Crystal & Space group & Theory & Result \\
\hline
V$_{3}$B$_{2}$ & #127 & LDA & net moment 0.00 μB/atom \\
L10 NiFe & - & r²SCAN & root-mean-square Fermi velocity 6.20 10⁵ m/s; plasma frequency along a 7.52 eV; plasma frequency along b 7.52 eV; plasma frequency along c 7.18 eV \\
Hf$_{12}$HgCa$_{7}$O$_{32}$ & #8 & G0W0 with the Bethe-Salpeter equation (from r2SCAN) & calculated optical gap by G0W0 and the Bethe-Salpeter equation 4.27 eV; calculated binding energy of the exciton that the optical gap counts 1.01 eV \\
Al$_{2}$Pt$_{3}$Sr & #191 & r²SCAN & energy of formation -1.11 eV/atom \\